Simulation summary

SnPtS2Se2 (Pm)
functional: PBE+D3(BJ)
remark: without LO-TO splitting
ω_max(Γ): 308 1/cm

ordered In0.4Al0.6P0.4As0.6 (R3m)
functional: DFT (LDA)
remark: without LO-TO splitting
ω_max(Γ): 432 1/cm

ordered BiSbSe0.5Te2.5 (Cm)
functional: SevenNet-l3i5+D3(BJ) (machine-learned potential)
remark: without LO-TO splitting
ω_max(Γ): 161 1/cm

Co2AgCu (P4mm)
functional: DFT-PBE
remark: without LO-TO splitting
ω_max(Γ): 255 1/cm